{"compound": "amorphous SiO2 with 4.1 OH/nm²", "system": "pentakis(dimethylamido)tantalum adsorbed on a full inhibitor layer of acetic acid (bound by AcOH + OH* → C2H3O2* + H2O; 3.4 per nm²), less one molecule per cell,, in-plane cell area 1.45 nm², pressure of the gas 10 Pa", "method": "transition-state theory on rev-vdW-DF2//r²SCAN+rVV10", "remark": "not checked against measurements; one patch of a glass that a learned potential made; the slab has a lower form; with estimated vibrations", "log10(θ) at adsorption-desorption equilibrium for the intact molecule, 250 °C, reactions ignored": -9.7}
{"compound": "bare TiN(100)", "system": "MoF6 adsorbed, 1.16 nm² cell, gas at 10 Pa", "method": "transition-state theory on r²SCAN+rVV10", "remark": "not checked against measurements; a structure isn't fully relaxed", "log10(θ) at adsorption-desorption equilibrium for the intact molecule, 250 °C, reactions ignored": 0.0}
{"compound": "clean (111) facet of Cu", "system": "HfCl4 adsorbed on a full inhibitor layer of hexafluoroacetylacetone (enol) (bound by Hhfac → C5HO2F6* + ½ H2; 2.7 per nm²), in-plane cell area 1.48 nm², pressure of the gas 10 Pa", "method": "transition-state theory on rev-vdW-DF2//r²SCAN+rVV10", "remark": "not checked against measurements; with estimated vibrations", "log10(θ) at adsorption-desorption equilibrium for the intact molecule, 250 °C, reactions ignored": -10.5}
{"compound": "GaN(0001) with 75% of the surface Ga atoms bearing OH and 25% bearing H2O", "system": "butanethiol adsorbed, in-plane cell area 1.05 nm², pressure of the gas 10 Pa", "method": "transition-state theory on rev-vdW-DF2//r²SCAN+rVV10", "remark": "not checked against measurements; the polar slab has an unscreened field; the slab has a lower form", "log10(θ) at adsorption-desorption equilibrium for the intact molecule, 250 °C, reactions ignored": -8.4}
{"compound": "amorphous HfO2 (6.7 OH nm⁻²) with co-adsorbed MoOCl3 and Cl from MoOCl4 dissociation", "system": "H2 adsorbed, in-plane cell area 1.19 nm², pressure of the gas 10 Pa", "method": "transition-state theory on optB88-vdW//r²SCAN+rVV10", "remark": "not checked against measurements; one patch of a glass that a learned potential made; the precursor's own reaction is doubtful; the reference surface relaxed to a lower form", "log10(θ) at adsorption-desorption equilibrium for the intact molecule, 250 °C, reactions ignored": -6.6}
{"compound": "clean (110) facet of W", "system": "bis(tert-butylimido)bis(dimethylamido)molybdenum adsorbed on a full inhibitor layer of 3-hexyne (bound by hexyne → C6H9* + ½ H2; 3.4 per nm²), in-plane cell area 1.48 nm², pressure of the gas 10 Pa", "method": "transition-state theory on optB88-vdW//r²SCAN+rVV10", "remark": "not checked against measurements; its electronic state is in doubt; with estimated vibrations", "log10(θ) at adsorption-desorption equilibrium for the intact molecule, 250 °C, reactions ignored": -6.3}
{"compound": "clean (0001) facet of Ru", "system": "bis(cyclopentadienyl)ruthenium adsorbed on a full inhibitor layer of butanal (bound by butanal → C4H7O* + ½ H2; 3.8 per nm²), in-plane cell area 1.57 nm², pressure of the gas 10 Pa", "method": "transition-state theory on optB88-vdW//r²SCAN+rVV10", "remark": "not checked against measurements; with estimated vibrations", "log10(θ) at adsorption-desorption equilibrium for the intact molecule, 250 °C, reactions ignored": -5.2}
{"compound": "amorphous Si3N4 with 4.3 NH2 and 4.3 NH per 100 Å² of surface", "system": "Mo(CO)6 adsorbed on a full inhibitor layer of butyltrihydroxysilane (bound by Si(nBu)(OH)3 + NH2* → SiC4H11O3* + NH3; 3.4 per nm²), less one molecule per cell,, in-plane cell area 1.16 nm², pressure of the gas 10 Pa", "method": "transition-state theory on r²SCAN+rVV10", "remark": "not checked against measurements; one patch of a glass that a learned potential made; the reference layer relaxed to a lower form; the slab has a lower form; with estimated vibrations", "log10(θ) at adsorption-desorption equilibrium for the intact molecule, 250 °C, reactions ignored": -5.4}
{"compound": "clean (110) facet of Mo", "system": "C6H6 adsorbed, in-plane cell area 1.12 nm², pressure of the gas 10 Pa", "method": "transition-state theory on optB88-vdW//r²SCAN+rVV10", "remark": "not checked against measurements", "log10(θ) at adsorption-desorption equilibrium for the intact molecule, 250 °C, reactions ignored": 0.0}
{"compound": "NH2/OH/NH-terminated amorphous Si2N2O (1.7, 3.4 and 3.4 groups/nm², respectively)", "system": "MoO2Cl2 adsorbed on a full inhibitor layer of (dimethylamino)trimethylsilane (bound by SiMe3(NMe2) + H* → SiC3H9* + C2H7N; 2.5 per nm²), in-plane cell area 1.18 nm², pressure of the gas 10 Pa", "method": "transition-state theory on rev-vdW-DF2//r²SCAN+rVV10", "remark": "not checked against measurements; one patch of a glass that a learned potential made; the slab has a lower form; with estimated vibrations", "log10(θ) at adsorption-desorption equilibrium for the intact molecule, 400 °C, reactions ignored": -10.6}
{"compound": "amorphous TiO2 with 4.1 OH/nm²", "system": "bis(ethylcyclopentadienyl)ruthenium adsorbed on a full inhibitor layer of ethanol (bound by EtOH + OH* → C2H5O* + H2O; 4.1 per nm²), less one molecule per cell,, in-plane cell area 1.46 nm², pressure of the gas 10 Pa", "method": "transition-state theory on rev-vdW-DF2//r²SCAN+rVV10", "remark": "not checked against measurements; one patch of a glass that a learned potential made; with estimated vibrations", "log10(θ) at adsorption-desorption equilibrium for the intact molecule, 250 °C, reactions ignored": -8.7}
{"compound": "amorphous Al2O3 with 7.2 OH/nm²", "system": "bis(ethylbenzene)molybdenum adsorbed, in-plane cell area 2.22 nm², pressure of the gas 10 Pa", "method": "transition-state theory on optB88-vdW//r²SCAN+rVV10", "remark": "not checked against measurements; one patch of a glass that a learned potential made; the slab has a lower form", "log10(θ) at adsorption-desorption equilibrium for the intact molecule, 250 °C, reactions ignored": -2.5}